Simulation summary

Li2PdTl (F-43m); r²SCAN; density: 8.11 g/cm³; energy above competing phases: -27 meV/atom; cohesive energy: 2.72 eV/atom; states at Fermi level: 0.35 per eV per atom